Simulation summary

When Si: silicon with 3 H added, structure 58434e is calculated with r2SCAN, the energy relative to the initial configuration is -0.77 eV.
When HfO2: polar orthorhombic HfO2 with 1 F, 1 Si and 1 H added, and 1 Hf removed, in charge state +2, structure e19a11 is calculated with PBEsol, the energy relative to the initial configuration is -0.71 eV.